{"formula": "alpha-Al2O3", "sg": "R-3c", "case": "N on O's site, charge +5, N relaxed off the site, like an interstitial beside a vacancy, no free-carrier scattering, 1e20 defects/cm³, averaged over directions", "xc": "PBEsol (partly with r²SCAN force constants) + T-matrix and Boltzmann transport", "remark": "the same calculation in r2SCAN missed its lab check on dopants that give free carriers; the defect's scattering is probably a little low", "κL (300 K, defect IFC perturbation only) [W/(m·K)]": 23.4}
{"formula": "interstitial H in amorphous In-Zn oxide (In:Zn = 5:1)", "case": "charge +1, as a hydroxyl whose O is bonded to In at 2.13 Å, In at 2.29 Å, In at 2.36 Å, with the next O 2.11 Å from H", "xc": "r2SCAN", "remark": "a learned potential made the glass; this method's wavenumbers just missed their lab check", "harmonic wavenumber of the O–H stretching mode [cm⁻¹]": 3690, "O-H bond length [Å]": 0.968, "Bader charge of H [e]": 0.57}
{"formula": "hcp Zn", "xc": "r2SCAN", "a-axis length [Å]": 2.6079, "unit-cell parameter c [Å]": 4.9065, "measured": "a = 2.665, c = 4.946 Å (hexagonal)"}
{"formula": "amorphous HfO2 with 6.7 OH per nm², carrying the product of O-H* + RuO4 → O-RuO3(OH)*", "case": "reaction RuO3(OH)* + H2 → RuHO2(OH)2*, 1.19 nm² cell", "xc": "r²SCAN+rVV10", "remark": "not checked against measurements; one patch of a glass that a learned potential made; other bonds change too", "ΔE, separated reactants → adsorbed products [eV]": -0.25}
{"formula": "a-InGaZnO4 obtained at a quenching rate of 3 K ps⁻¹", "case": "Zn atom (with a share of the trapped electrons; neighbours O at 1.98, 2.01 and 2.08 Å; nearest metal Ga at 2.50 Å; 1.42 Å from the defect) at an O vacancy holding one H (charge -1; as H on metal; the missing O was bonded to 2 Ga and 1 Zn; nearest metals Zn at 1.4 Å, Ga at 1.4 Å, Ga at 2.0 Å, Zn at 3.4 Å and Zn at 3.7 Å)", "xc": "r2SCAN", "remark": "not checked against measurements; a learned potential made the glass; it may ionize in a larger cell; metals trap two of the electrons, and in HSE06 such forms are almost never as stable as charge +1; without the cell's charged background, about 0.2 eV higher per unit of positive charge; with the core hole its sign may differ", "initial-state ΔBE(Zn 1s) vs. the Zn mean in the defect-free film [eV]": 0.23, "initial-state zinc 1s core-electron binding energy minus that of the same atom without the defect [eV]": 0.65}
{"formula": "aqueous-phase Si-Si bond-breaking reaction of OH⁻ with the SiH-Si dimer of a nine-atom Si(100) cage saturated with hydrogen (a cluster model of silicon)", "case": "3 added explicit waters, c(etchant) = 1 mol/L, along the associative path", "xc": "ωB97M-V/SMD//B3LYP-D4", "remark": "this method missed its lab check", "electronic energy ΔE of the prereaction complex referenced to the free reactants [kJ/mol]": -24.8, "electronic energy of TS1 (Si–O bond formation) relative to the isolated reactants [kJ/mol]": -20.1, "first-intermediate (adduct) electronic energy relative to the free reactants [kJ/mol]": -39.7, "ΔEel(TS2, Si–Si cleavage) vs. separated reactants [kJ/mol]": -21.9, "electronic energy of the second intermediate (bond cleaved, new group on the central atom) relative to the separated reactants [kJ/mol]": -58.8, "electronic energy ΔE of the third TS (transfer of H) measured from the isolated reactants [kJ/mol]": -32.7}
{"formula": "OH-terminated α-cristobalite SiO2(101) bearing 4.9 single Si–OH groups per square nanometer", "case": "O atom (in C2H7O2Si; bonded to O and Si) of the adsorbed product of the step O-SiMe2(NMe2)* + H2O2 → O-SiMe2(OOH)* + HNMe2 (earlier: SiMe2(NMe2)2 binds at O-H and loses NMe2 as HNMe2), coverage = 0.61/nm2", "xc": "r²SCAN+rVV10", "remark": "the product may have lower forms", "internuclear distance of the oxygen-oxygen bond [Å]": 1.46, "oxygen–silicon bond length [Å]": 1.67, "height above the topmost non-hydrogen atom of the adsorbate-free surface [Å]": 2.1}
{"formula": "gas-phase reaction RuF3 + SiH4 → RuHF2 + SiH3F", "xc": "ωB97M(2)//PBE0-D3(BJ)", "remark": "not checked against measurements", "enthalpy change of the reaction at 298 K [kJ/mol]": -155.9}
{"formula": "gaseous AlClBr", "case": "name: bromochloroaluminium", "xc": "ωB97M-V//ωB97X-D3(BJ)", "aluminum 3s content of the orbital vacated by vertical electron removal [%]": 45, "aluminum 3p content of the orbital vacated by vertical electron removal [%]": 19, "bromine 4p content of the orbital vacated by vertical electron removal [%]": 17, "chlorine 3p content of the orbital vacated by vertical electron removal [%]": 12, "weight of the vertical-ionisation hole orbital outside the span of the occupied free-atom shells [%]": 6, "RMS radius of the orbital vacated by vertical ionization [Å]": 1.9}
{"formula": "the reaction MoH(NH2)Cp2* → MoHCp2* + NH2* on Mo/N-terminated β-Mo2N(001)", "xc": "r²SCAN+rVV10//rev-vdW-DF2", "remark": "the same calculation in rev-vdW-DF2 missed its lab check", "intrinsic activation energy of the surface step, from the adsorbed reactant [eV]": 0.60}
{"formula": "0.5 ML O(3-fold hollow)/Mo(110)-(2×1)", "case": "surface Mo atom (bonded to O and 10 Mo, and to Cl of the adsorbate; 1.1 Å below the adsorbate-free surface's top heavy atom; one of 2 alike) beside intact adsorbed TaCl5, coverage = 0.89/nm2", "xc": "r²SCAN on r²SCAN+rVV10 geometries", "remark": "at best metastable, as a reacted form is lower", "net Bader charge of the molybdenum atom in the ground state [e]": 0.50, "Bader charge of Mo with the core hole (hole charge included) [e]": 0.06}
{"formula": "a-In–Ga–Zn–O with cation ratio In:Ga:Zn = 2:3:1", "case": "O atom (bonded to 2 In and 1 Zn; 3.75 Å from the defect) at interstitial H (charge -1; as a hydroxyl; nearest metals Ga at 2.5 Å, In at 2.5 Å, Ga at 2.6 Å, Ga at 3.0 Å and Ga at 3.0 Å)", "xc": "LAK on r²SCAN geometries", "remark": "such values missed their lab check; a learned potential made the glass; it may ionize in a larger cell; metals trap two of the electrons, and in HSE06 such forms are almost never as stable as charge +1", "nuclear quadrupole coupling constant C_Q of ¹⁷O [MHz]": 2.93}
{"formula": "amorphous In-Zn oxide (In:Zn = 1:3)", "case": "Zn atom (bonded to 4 O; 3.74 Å from the defect) at interstitial H (charge -1; as a hydroxyl; nearest metals Zn at 2.3 Å, Zn at 2.5 Å, Zn at 2.6 Å, In at 2.7 Å and Zn at 3.0 Å)", "xc": "r2SCAN", "remark": "such values missed their lab check; a learned potential made the glass; it may ionize in a larger cell; metals trap two of the electrons, and in HSE06 such forms are almost never as stable as charge +1", "⁶⁷Zn quadrupole coupling constant (C_Q) [MHz]": -18.6, "quadrupole asymmetry parameter η": 0.55}
{"formula": "Ag segregant at the Ti-terminated Cu(111)/TiN(111) coincidence interface", "case": "1 solute per 0.66 nm², 4:3 surface unit cell match, twist angle 30°, TiN strain -2.4% and -2.4%", "xc": "RPBE", "remark": "not checked against measurements; an idealized interface, with no sites tried inside the TiN", "min E_seg vs. substitutional solute in bulk Cu (E_seg < 0: segregation favored) [eV]": -0.10}
{"formula": "beta-Si3N4", "sg": "P63/m, no. 176", "case": "As dopant on a N site, N site surrounded by 3 Si atoms averaging 1.74 Å away, m_tot(q = 0) = 0 μB, m_tot(q = -1) = 1 μB", "xc": "r2SCAN", "remark": "one charge is never the lowest (negative U)", "configuration coordinate displacement ΔQ for the 0/-1 transition [amu^½ Å]": 2.65, "largest atom displacement on changing charge state, 0/-1 [Å]": 0.27}
{"formula": "ferroelectric LiNbO3", "sg": "R3c, no. 161", "case": "Na dopant on a Nb site", "xc": "DD-RSH-CAM", "(1+/0) CTL above the VBM [eV]": 2.51, "(1+/0) CTL below the CBM [eV]": 3.78, "(0/4-) CTL above the VBM [eV]": 2.76, "(0/4-) CTL below the CBM [eV]": 3.53}
{"formula": "4H-SiC", "case": "pair made of an Al dopant on a Si site and a C interstitial, 4H polytype, charge -1, Cs symmetry, local vibrational mode: the highest of 2, mainly a stretch of C-C", "xc": "r2SCAN", "mode frequency (harmonic) [cm⁻¹]": 1573, "vibrational frequency in the harmonic approximation with the defect's C labelled as ¹³C rather than ¹²C [cm⁻¹]": 1543, "harmonic wavenumber for ¹²C → ¹³C substitution at a site 1.35 Å from the C atom of the defect [cm⁻¹]": 1543}
{"formula": "gas-phase reaction SnH3Et → SnH3 + Et", "xc": "PBE0-D3(BJ)", "Sn-L bond length in the reactant (L = leaving ligand, bound through C) [Å]": 2.151, "sum of Wiberg-Mayer bond orders to the leaving ligand": 0.91, "relaxed force constant of the bond that breaks [N/m]": 208, "total Bader charge of the departing ligand in the reactant complex [e]": -0.34, "electronic dissociation energy with fragments kept at their geometries in the reactant [kJ/mol]": 306}
{"formula": "gaseous SiEtF3", "case": "name: ethyltrifluorosilane", "xc": "B2GP-PLYP-D3(BJ)//ωB97X-D3(BJ)", "remark": "not checked against measurements", "vertical IP [eV]": 12.05, "adiabatic ionization potential [eV]": 10.80}
{"formula": "Si0.5Ge0.5(100)-(2×1), with one F on each dimer atom", "case": "etch step F(g) → F (on its neighbour Ge), with none of the surface's bonds parted (the first reaction of F• near the Ge-Ge back bond of (*Ge)GeF3; once the site has reacted with 2 F2), 1.22 nm² cell", "xc": "rev-vdW-DF2//r²SCAN+rVV10", "remark": "not checked against measurements; its electronic state is in doubt; one random arrangement of the alloy; the product is barely a minimum", "energy of the product relative to the separated reactants [eV]": -3.22}
{"formula": "hexagonal AlN", "sg": "P63mc, no. 186", "case": "cleavage fracture on a (10-10) plane decorated with B_Al substitutional defects, wurtzite, 1.62 B atoms/nm² (1 per 4 primitive surface cells), charge-neutral supercell, cleaved across an interlayer spacing of 1.79 Å, both faces terminated by Al and N", "xc": "HSE06 on r²SCAN geometries", "remark": "not checked against measurements; may depend on the slab's thickness", "change in relaxed work of separation per B atom (bulk-to-surface segregation energy, negative if embrittling) [eV]": -2.33, "relative change in relaxed work of separation with respect to the pure crystal [%]": -12.9, "energy per unit cross-sectional area to cleave into two relaxed surfaces [J/m2]": 4.07}
{"formula": "Nb on Mo's site in free-standing monolayer 2H-MoTe2", "xc": "rev-vdW-DF2", "equilibrium charge state at midgap [e]": -1}
{"formula": "the aqueous cleavage of the Ga-As bond of Ga(OH)2(H2O)-AsH2 (a cluster model of GaAs) by HBr", "case": "3 further explicit waters, etchant at 1 mol/L, its parts already together, a path on which the metal first binds the new group", "xc": "ωB97M-V/C-PCM//B3LYP-D4", "remark": "this method missed its lab check; the metal has fewer neighbors than in many solids, so may react far more easily than its film; the metal may hold too few waters; ωB97M-V's barriers on metals are below measured ones", "maximum Gibbs energy rise from the reactants or any minimum to a later transition state at 25 °C [kJ/mol]": 90.7, "per-bond log10 TST rate (rate in s⁻¹) for 1 M preassociated etchant at T = 25 °C": -3.1}
{"formula": "a-In–Ga–Zn–O with cation ratio In:Ga:Zn = 2:2:1", "case": "O atom (bonded to 2 In, 1 Ga and 1 Zn; to 1 In, 1 Ga and 1 Zn without the defect; 3.24 Å from the defect) at interstitial H (charge -1; as a hydroxyl; nearest metals Ga at 2.4 Å, In at 2.6 Å, In at 2.7 Å, In at 3.2 Å and In at 3.2 Å)", "xc": "r2SCAN", "remark": "not checked against measurements; a learned potential made the glass; metals trap two of the electrons, and in HSE06 such forms are almost never as stable as charge +1; includes a lasting rearrangement of the glass; without the cell's charged background, about 0.2 eV higher per unit of positive charge; with the core hole its sign may differ", "initial-state ΔBE(O 1s) vs. the O mean in the defect-free film [eV]": -0.33, "initial-state oxygen 1s core-electron binding energy minus that of the same atom without the defect [eV]": -0.06}